Simulation summary

At the AMSET without the carriers' screening of phonons (r2SCAN's bands fitted to HSE06's, with spin-orbit coupling) level, ordered MgSn<sub>0.5</sub>Si<sub>0.5</sub>P<sub>2</sub> (I-4) shows an AMSET-calculated mobility at 900 K for an electron concentration of 10¹⁹ cm⁻³ of 24 cm² V⁻¹ s⁻¹.